Calculated properties

Calculations on tetragonal U$_{2}$As$_{3}$ [P4/nmm] with DFT (PBE) yield an enthalpy of formation of -0.7 eV/atom.
Calculations on tetragonal HoCu₂Zn₄ [I4/mmm, No. 139] with the learned potential PET-OMat, at its own relaxed structure and not DFT's yield a V (MLIP-relaxed) of 15.47 Å^3/atom, an E$_{form}$ (relaxed and evaluated with an ML potential) of -0.237 eV/atom and an energy above hull after MLIP-only relaxation of 44 meV/atom.